First-principles data

Within ωB97M-V/SMD//B3LYP-D4 with 12 explicit outer waters, the aqueous equilibrium [TaO(OH)4(H2O)]⁻ + C4H6O6 ⇌ [Ta(C4H3O6)(OH)3]⁻ + 3 H2O (ligand, in any protonation state: L-tartrate) (remark: not checked against measurements, and ωB97M-V/SMD's mean absolute error on binding constants is 1.8 log units) is found to have a log10 of the equilibrium constant at 25 °C of 14.0 and a standard Gibbs energy of reaction at 25 °C of -79.7 kJ/mol.
a freestanding HfO2 membrane with (010) faces and 6 cation layers, derived from the monoclinic P21/c polymorph (bare 2×1 slab) was studied in HSE06 on r²SCAN+rVV10 geometries (remark: this method missed its lab check; the k-mesh can miss a band edge), where its ionisation energy (from the bulk band edge, mean of both faces) equals 9.02 eV.
a single Cu adatom on Ta(110) with Ni in a quarter of its top layer was studied in transition-state theory on RPBE with PBEsol's prefactor (remark: not checked against measurements; the added element's arrangement is assumed; the prefactor is assumed, and may be tenfold off), where its rate per path of exchange with a surface atom (25 °C) equals 9.2 s⁻¹, its rate per path of exchange with a surface atom (100 °C) equals 1900 s⁻¹, its rate per path of exchange with a surface atom (250 °C) equals 780000 s⁻¹ and its rate per path of exchange with a surface atom (400 °C) equals 2.2e+07 s⁻¹.
Within r²SCAN, an interstitial argon atom in AlRu [Pm-3m] (most favorable site, Ar coordination: 4 Al + 4 Ru, reference state: Ar(g)) (remark: not checked against measurements; the small cell strains the interstitial, raising its energy) is found to have a solution energy (without zero-point energy) of 11.63 eV and a solution energy (with zero-point energy) of 11.69 eV.
A C atom (bonded to 3 H and C) of intact adsorbed EtOH on amorphous Al2O3 surface with F at an areal density of 7.2 atoms/nm² (adsorption density 0.90 nm⁻²) was studied in r²SCAN on r²SCAN+rVV10 geometries (remark: one small patch, and a learned potential made the glass; the surface is metastable, as it has a lower form), where its Bader charge of C (ground state) equals 0.02 e, its Bader charge of C (with the core hole, counting its charge) equals -1.12 e and its adsorbate's gain of Bader electrons with the core hole (which overstates the charge transfer) equals 0.06.
An O atom (bonded to 2 Si at 1.60 to 1.63 Å with an angle of 148°; 4.4 Å into the amorphous SiO2 from the electrode's outer plane) in a stack of HfO2/SiO2 (both amorphous) between (001)-oriented TiN electrodes with O added at an areal density of 1.7 nm⁻² was studied in r²SCAN ΔSCF (remark: atoms' shifts narrowly missed their lab check; one small model of the interface; the shift's zero is unsure by a few tenths of an eV; includes this model's interface dipole), where its core-level O 1s binding-energy shift (relative to the mean line 3 to 5.5 Å from the metal in the amorphous HfO2) equals 1.84 eV.
arsenic on Si sites in the tetragonal WSi2(110) / N-terminated TiN(111) coincidence interface (area per solute 0.71 nm², supercell with 4:9 surface cells, rotation angle 0.2°, in-plane strains in TiN of 1.2% and 0.4%) was studied in PBEsol (remark: not checked against measurements; an idealized interface, with no sites tried inside the TiN), where its segregation energy from a substitutional site in bulk WSi2 (negative if bound) (most stable site) equals -0.99 eV.
Within r²SCAN+rVV10, layered hexagonal GaN co-doped with 16.7 cat% Ca and 16.7 cat% Si, held flat (unstressed, disorder represented by a single Ga32Ca8Si8N48 quasirandom cell) is found to have a mean Bader charge of Ga of 1.66 e, a mean Bader charge of Ca of 1.44 e, a mean Bader charge of Si of 3.10 e and a mean Bader charge of N of -1.86 e.
Within LAK, MoPt2 [Immm] (remark: not checked against measurements; the lattice has imaginary phonons at 295 K in one or more functionals) is found to have a product ρλ of resistivity and mean free path (constant mean free path, along a) of 5.05 ×10⁻¹⁶ Ω m², a product ρλ of resistivity and mean free path (constant mean free path, along b) of 11.0 ×10⁻¹⁶ Ω m², a product ρλ of resistivity and mean free path (constant mean free path, along c) of 15.1 ×10⁻¹⁶ Ω m² and a product ρλ of resistivity and mean free path (constant mean free path, averaged over directions) of 8.44 ×10⁻¹⁶ Ω m².
Within HSE06 (partly with r²SCAN force constants) + T-matrix and Boltzmann transport, a scandium-for-indium substitution in AsIn (neutral, defect concentration 1 × 10²⁰ cm⁻³) (remark: the same calculation in r2SCAN missed its lab check) is found to have a lattice thermal conductivity at 300 K (with only the defect's mass change) of 23.1 W/(m K) and a lattice thermal conductivity at 300 K (with only the defect's force-constant change) of 18.4 W/(m K).
Within ωB97M-V//ωB97X-D3(BJ), the gas-phase dissociative ionization e⁻ + Si(vinyl)2 → Si(vinyl)⁺ + C2H3 + 2 e⁻ (remark: not checked against measurements) is found to have a thermochemical threshold energy at 0 K of 10.25 eV.
the reaction In(NCO)2(g) → In(NCO)(g) + NCO(g) was studied in CCSD(T)//ωB97X-D3(BJ) (remark: not checked against measurements), where its bond dissociation energy at 0 K equals 1.68 eV.
Within TASK, AlB2-type B2Sc (remark: not checked against measurements) is found to have a ballistic conductance per area (across the (0001) plane) of 0.612 ×10¹⁵ S/m², a ballistic conductance per area (across the (10-10) plane) of 0.715 ×10¹⁵ S/m², a ballistic conductance per area (across the (11-20) plane) of 0.710 ×10¹⁵ S/m², a ballistic conductance per area (across the (10-11) plane) of 0.681 ×10¹⁵ S/m² and a ballistic conductance per area (mean over all planes) of 0.683 ×10¹⁵ S/m².
zinc-blende SiC (3C, F-43m) with 3.7% Te substitution on the C sublattice (1.8×10²¹ dopants/cm³) (periodic neutral impurities, r2SCAN lattice of the undoped host, spin-orbit coupling neglected) was studied in r²SCAN (remark: not checked against measurements; its carriers just fill a band of the ordered array, and might be free in a random alloy), where its shift on doping of the lowest level into which the valence band edge splits equals -0.460 eV, its spectral weight of the lowest level into which the valence band edge splits equals 26 %, its shift on doping of the second-lowest level into which the valence band edge splits equals 0.187 eV and its spectral weight of the second-lowest level into which the valence band edge splits equals 70 %.
Mn occupying Ni sites at a symmetric tilt boundary in CsCl-type NiAl (Σ = 5, boundary plane (310), tilt axis [001]) (solute concentration per unit boundary area: 1.29 nm⁻²) was studied in PBEsol, where its magnetic moment of the Mn solute equals 2.70 μB.
thermal-mode ALD Mo on Mo(110) (precursor: MoOF4, co-reactant: NH3) (doses: 10 Pa for 2 s then 100 Pa for 10 s, with 5 s purges) was studied in a mean-field microkinetic model on optB88-vdW//rev-vdW-DF2 (worse than guessing on published processes) (remark: this model missed its lab check; saturation is unsure, as dense layers rebuild the surface; no growth of Mo, with solid MoN favoured; that may be false, as this functional puts deposition too far uphill; not yet steady), where its net Mo growth per cycle (100 °C) equals 0.00 atoms/nm².
Within r²SCAN-D4//ωB97X-D3(BJ), gaseous SiBr4 (name: silicon tetrabromide) (remark: not checked against measurements) is found to have a vertical electron affinity of 0.19 eV, an adiabatic electron affinity of 1.37 eV and an anion vertical detachment energy of 2.93 eV.
the F_S substitution with a neighbouring V_S on the far side of free-standing 1L 2H-MoS2 was studied in r²SCAN+rVV10 (remark: not checked against measurements), where its formation energy when neutral (from F2 gas and α-S) equals 2.00 eV.
the reaction of WO2Cl2 with HI to form WO2ClI and HCl in the gas phase was studied in transition-state theory with Eckart tunneling on PBE0-D3(BJ)//ωB97X-D3(BJ) (remark: the same calculation in ωB97M-V missed its lab check on rates), where its log10 of the rate constant in cm³ molecule⁻¹ s⁻¹ (100 °C, high-pressure limit) equals -20.4, its log10 of the rate constant in cm³ molecule⁻¹ s⁻¹ (200 °C, high-pressure limit) equals -18.9, its log10 of the rate constant in cm³ molecule⁻¹ s⁻¹ (300 °C, high-pressure limit) equals -17.9 and its log10 of the rate constant in cm³ molecule⁻¹ s⁻¹ (400 °C, high-pressure limit) equals -17.2.
Within transition-state theory on rev-vdW-DF2//r²SCAN+rVV10, butyltrihydroxysilane adsorbed on bare Cu(111) (0.88 nm² cell, gas at 10 Pa) (remark: this method missed its lab check on desorption; crowded by its periodic images) is found to have a log10 of the equilibrium fractional coverage by the intact molecule, ignoring reactions (250 °C) of -6.4.
C replacing O in amorphous HfO2 between platinum (111) electrodes (1.2 Å from the outermost atomic plane of the electrode at interface 1, coordinated by 2 Hf and 1 Pt, 9.9×10¹³ cm⁻²) was studied in r²SCAN (remark: one site in one model; the defect moves or rebonds away from this site; includes another atom's leaving its site; includes a wider rearrangement of the stack; only its sign was checked against measurements), where its shift of the electron barrier (positive if the effective work function rises) equals 0.05 eV.
The reaction [C2H5O]* + Hf(MeCp)2Me(OMe) → Me* + [C2H5O]Hf(MeCp)2(OMe) (Hf(MeCp)2Me(OMe) = methoxo(methyl)bis(methylcyclopentadienyl)hafnium) at a full inhibitor layer of ethanol (bound by EtOH → C2H5O* + ½ H2; 5.7 per nm²), less one molecule per cell, on bare Ru(0001) surface (1.57 nm² periodic slab model) was studied in rev-vdW-DF2//r²SCAN+rVV10 (remark: not checked against measurements; an unconfirmed saddle), where its transition-state energy (relative to the separated reactants) equals 1.06 eV and its activation barrier (from the adsorbed state) equals 1.62 eV.
Within r²SCAN (VASP), arsenic substituting for silicon at a double Shockley-type stacking fault on (0001), (6,2) in Zhdanov notation, in CSi [P6_3mc] (4H polytype, Zhdanov symbol read towards the Si-terminated face, charge state q = +1) is found to have a Bader charge of As (on the site nearest the fault plane) of 1.3 e, a shortest As-C distance (on the site nearest the fault plane) of 1.928 Å, a displacement of As off its site (on the site nearest the fault plane) of 0.00 Å, a Bader charge of As (far from the fault) of 1.3 e, a shortest As-C distance (far from the fault) of 1.923 Å and a displacement of As off its site (far from the fault) of 0.01 Å.
Within PBEsol, perovskite-phase BaTiO3 with Zr occupying 4 of the Ti sites in 8 formula units (single quasirandom supercell relaxed to zero stress, Cc, pseudocubic axes ordered a ≤ b ≤ c) (remark: not checked against measurements; the cell is polar, so this may be a frozen ferroelectric's response; includes local shifts around the defects) is found to have an ionic polarization from formal charges of 13.1 μC/cm².